Calculated properties

Calculations on the reaction CH2CHCCH* → CH2CHCC* + H* on Mo(110) with r²SCAN+rVV10//rev-vdW-DF2 (remark: not checked against measurements) yield a reaction energy E_rxn, non-interacting separate adsorbates of -0.05 eV.
Calculations on perovskite SrTiO3 with 3 Ba for Sr in 4 formula units (lowest arrangement found, (001) film at -2% biaxial strain, space group P4mm, pseudocubic axes a ≤ b, single domain at 0 K and fixed strain) with DFT (LDA) (remark: the same calculation in r2SCAN+rVV10 missed its lab check; for one orientation of the dopants; the cell is polar, so this may be a frozen ferroelectric's response; r2SCAN+rVV10 missed a lab check of how strain shifts anatase's soft mode; omits the quantum motion that keeps real SrTiO3 non-polar) yield a P_ind normal to the film (E = 1 MV/cm, softer sense) of 2.89 μC/cm2 and an ESD (1 MV/cm, field normal to film, softer sense) of 1.47 J/cm³.
With LAK with a full core hole on r²SCAN geometries, we obtain for an O atom (neighbours Ga at 1.82 Å (which has 4 O), Zn at 1.98 Å (4 O), In at 2.10 Å (5 O)) in InGaZnO4 in the amorphous phase (non-defective cell, melt-quench realization 6, spectrum broadened by 1 eV, photon energies calibrated using the experimental ZnO peak) (remark: such values missed their lab check; a learned potential made the glass) an O K-edge XANES onset energy at σ = 0.25 Mb of 532.02 eV, an E_centroid (O K-edge XAS, 528–548 eV) of 538.45 eV, a 1st peak energy in O K-XANES (of 3 peaks) of 535.0 eV, an O K-edge absorption peak energy (2nd of 3 peaks) of 537.2 eV and an oxygen K-edge NEXAFS peak position (3rd peak out of 3) of 539.8 eV.
With DFT (LDA), we obtain for wurtzite-type GaN doped with magnesium on 4.17% of the cation sites and oxygen on 4.17% of the anion sites (stress-free, Ga46Mg2N46O2 SQS supercell, one configuration) (remark: the same calculation in HSE06 missed its lab check) a theoretical bandgap (counting any defect levels) of 2.03 eV.
Calculations on gaseous GaCl(AsH3)⁺ (doublet, cation of: (arsine)chlorogallium) with ωB97X-D3(BJ) yield a Hirshfeld charge q(Ga) of 0.55 e, a Hirshfeld charge q(Cl) of -0.10 e, a Hirshfeld charge on the arsine ligand of 0.55 e, a Hirshfeld spin on Ga of 0.67, a Hirshfeld spin on Cl of 0.13 and a Hirshfeld spin population on the arsine ligand of 0.20.
Calculations on CHCCHCHCCH* on Ru(10-11) with detailed balance with unit sticking on rev-vdW-DF2 (remark: this method missed its lab check on binding energies) yield a log10(k_des/s⁻¹) at 200 °C of -52.6, a log10(k_des/s⁻¹) at 300 °C of -39.9 and a log10(k_des/s⁻¹) at 400 °C of -31.0.
With DFT (r2SCAN), we obtain for an In atom (bonded to 6 O; to 5 O without the defect; 3.06 Å from the defect) at interstitial H (charge -1; as a hydroxyl; nearest metals Ga at 2.3 Å, Ga at 2.5 Å, In at 2.7 Å, Ga at 2.9 Å and In at 3.1 Å) in amorphous InGaO_x (In/Ga = 1/2) (remark: such values missed their lab check, which had only other elements; a learned potential made the glass; metals trap two of the electrons, and in HSE06 such forms are almost never as stable as charge +1; the sign means little, as η is near 1) a QCC C_Q for In-115 of 224 MHz and a quadrupolar asymmetry parameter η_Q of 0.98.
With r²SCAN+rVV10, we obtain for cation-deficient wurtzite AlN with 2.08% of cation sites vacant to compensate Zr on 6.25% of cation sites (stress-free, Al44Zr3N48 SQS supercell, one configuration) a volume per cation site of 21.28 Å3, a c/a ratio of 1.574 and a mean dimensionless internal parameter, u of 0.3876.
Calculations on the third transition state in the aqueous cleavage of the Si-Si bond of Si(SiH3)(CH3)(OH)-SiH3 (a cluster model of silicon with carbon) by F⁻ (3 further explicit waters, etchant at 1 mol/L, associative path; at this point: H transfer) with B3LYP-D4/C-PCM yield a r(Si–Si_leaving) of 4.089 Å and an abs(ν_imag) of 982 1/cm.
Calculations on an isolated Cu adatom on the bare NiAl(110) surface with transition-state theory on rev-vdW-DF2 with r²SCAN+rVV10's prefactor (remark: the same calculation in r2SCAN+rVV10 missed its lab check on barriers) yield a surface-diffusion hop rate per path, lowest-barrier direction, 25 °C of 2e+06 s⁻¹, a surface-diffusion hop rate per path, lowest-barrier direction, 100 °C of 3.3e+07 s⁻¹, a surface-diffusion hop rate per path, lowest-barrier direction, 250 °C of 8.3e+08 s⁻¹ and a surface-diffusion hop rate per path, lowest-barrier direction, 400 °C of 5e+09 s⁻¹.
Calculations on the gas-phase dissociation HfMeCl → HfMe + Cl with PBE0-D3(BJ)//ωB97X-D3(BJ) (remark: not checked against measurements) yield a 0 K bond dissociation energy of 5.20 eV.
Calculations on the fcc Cu(111) / about 10 Å of melt-quenched Ti3SiN4 / fcc Cu(111) junction (the lowest in energy of 3 small samples, listed from the bottom up, close-packed rows parallel, the two leads aligned) with DFT (r2SCAN) (remark: a learned potential made the glass) yield a mean net atomic charge of interlayer Si (Bader analysis) of 1.85 e, a mean net atomic charge of interlayer Ti (Bader analysis) of 1.86 e and a mean net atomic charge of interlayer N (Bader analysis) of -1.79 e.
Calculations on the eighth transition state in the aqueous cleavage of the Si-N bond of Si(NH2)2(OH)-N(SiH3)2 (a cluster model of silicon nitride) by water (helped by H3PO4) (3 further explicit waters, etchant at 1 mol/L, associative path; at this point: H transfer) with B3LYP-D4/C-PCM yield a distance between the central Si and the leaving N of 1.849 Å and an abs(ν_imag) of 174 1/cm.
Calculations on gaseous In2(C6H14NO)2(Me)4 (C6H14NO has SMILES CNCC(C)(C)C[O-]) (from the crystal with space group P21/c, 2 formula units per primitive cell, hypothetical packing copied from the Al analogue) with rev-vdW-DF2 yield a net dipole moment of 0.00 D, a mean distance between bonded indium and oxygen atoms of 2.237 Å, a mean distance between bonded indium and carbon atoms of 2.176 Å and a mean distance between bonded indium and nitrogen atoms of 2.563 Å.
With CCSD(T) with measured sublimation enthalpies and rev-vdW-DF2's formation energy of the solid, we obtain for the reaction 13/4 [AlCl3]2(g) + TiI4(g) + 13/2 H2(g) → Al3Ti(s) + 13/4 AlCl2I(g) + 1/4 AlI3(g) + 13 HCl(g) a reaction enthalpy at 298 K of 16.52 eV.
Calculations on Ca2Pd3Ge (space group R-3m) (monocrystalline with (10-10) top facet, current flow in the plane of that facet and normal to [-12-10], zero surface specularity) with r²SCAN + a Boltzmann size-effect model (remark: not checked against measurements; its bulk resistivity comes from a calculation that missed its lab check) yield a ρ(295 K) of a square wire, w = h = 5 nm of 30.5 μΩ-cm, a ρ(295 K) of a square wire, w = h = 10 nm of 19.8 μΩ-cm and a ρ(295 K) of a square wire, w = h = 20 nm of 14.2 μΩ-cm.